DFT results

DFT-PBEsol predicts that TaCr3S8 in R-3m, No. 166 (two-up, one-down spin sequence) has a near-Fermi-level density of states (DOS, window half-width ≈ 0.4 eV) of 0.616 states/eV per atom, a spin polarization near EF of 19.29 %, a largest local magnetic moment (spin contribution) of 2.214 μ_B and a relative energy (ferromagnetic start = 0) of 37.85 meV per Cr atom.

DFT (LDA) predicts that C4H4N8O2 in P21/c (+1.2% uniaxial strain along [001]) has a computed band gap of 2.25 eV.